First-principles data

- monoclinic CsMgTlTe2(010) [C2/m, No. 12], 4.7 Å film: DFT (r2SCAN) valence band maximum below the vacuum level 4.1 eV
- orthorhombic KCO2H(100) [Cmcm, No. 63], 11.7 Å film: DFT (r2SCAN) valence band maximum below the vacuum level 7.1 eV
- tetragonal MgCd4O5(001) [I4/m, No. 87], 4.6 Å film: DFT-PBEsol valence band maximum below the vacuum level 5.0 eV
- CsRbZn2P2 [P-3m1], (11-20) surface, 4.1 Å film: DFT (r2SCAN) valence band maximum below the vacuum level 3.0 eV
- trigonal K2SiH6(11-20) [P-3m1, No. 164], 5.3 Å film: r²SCAN+D4 valence band maximum below the vacuum level 3.7 eV
- monoclinic MgCdSSe(010) [Cm, No. 8], 4.2 Å film: DFT (r2SCAN) valence band maximum below the vacuum level 6.5 eV
- monoclinic Tl2CO3(001) [C2/m, No. 12], 19.2 Å film: DFT-PBEsol valence band maximum below the vacuum level 5.6 eV
- WMoTeS2Se, two-dimensional crystal: DFT (r2SCAN) (remark: doubtful) valence band maximum below the vacuum level 6.0 eV
- monoclinic Sr2SnO2S2(010) [C2/m, No. 12], 5.7 Å film: r²SCAN+D3(BJ) valence band maximum below the vacuum level 3.9 eV
- tetragonal Na2CdTiO4(100) [I-4, No. 82], 12.7 Å film: DFT (r2SCAN) valence band maximum below the vacuum level 6.1 eV
- BeGeN2, (110) slab, about 7 Å thick (on the ordered crystal's own axes), with Ca for the outermost Be: DFT-PBEsol valence band maximum below the vacuum level 2.8 eV
- In2Ga2PSb3 [P3m1], (11-20) surface, 6.5 Å film: hybrid DFT (HSE06) valence band maximum below the vacuum level 5.3 eV
- LaFI2, two-dimensional crystal: r²SCAN+rVV10 valence band maximum below the vacuum level 6.8 eV
- tetragonal Pb4SnS5(100) [I4/m, No. 87], 18.6 Å film: HISS+SOC (remark: doubtful: the cells may differ in a second way, such as a distortion that only some of them made, so their differences needn't come from the stated change) valence band maximum below the vacuum level 5.0 eV
- monoclinic Ga5AlP4As2(010) [Cm, No. 8], 11.7 Å film: DFT-PBEsol valence band maximum below the vacuum level 5.3 eV
- tetragonal Zn5S2Te3(100) [I-4m2, No. 119], 4.1 Å film: DFT-PBEsol valence band maximum below the vacuum level 5.1 eV
- SrGaAlSe4 [P4/nbm], (101) surface, 9.6 Å film: PBEsol+D3 valence band maximum below the vacuum level 5.6 eV
- Zn3SSe2 [Cc], (010) surface, 11.8 Å film: hybrid DFT (HSE06) valence band maximum below the vacuum level 6.4 eV
- tetragonal B2NP(100) [P-4m2, No. 115], 10.1 Å film: BEEF-vdW valence band maximum below the vacuum level 5.2 eV
- tetragonal Mg2CdZn2Te5(100) [I-4m2, No. 119], 6.7 Å film: TM valence band maximum below the vacuum level 5.3 eV
- orthorhombic BaH2TeO2F4(100) [Pmn21, No. 31], 12.3 Å film: HISS valence band maximum below the vacuum level 8.4 eV
- monoclinic Sc2Ge2Te5(010) [Cm, No. 8], 11.7 Å film: DFT-PBEsol valence band maximum below the vacuum level 4.9 eV
- Hf4ZrSe8Te2, neutral point defect Zr_Hf (site 2 of 4) in a sheet, 30-atom cell: hybrid DFT (HSE06) (remark: doubtful: the cell may not be fully relaxed) valence band maximum below the vacuum level 5.2 eV
- monoclinic GaAl4PAs4(010) [Cm, No. 8], 6.0 Å film: hybrid DFT (HSE06) valence band maximum below the vacuum level 5.8 eV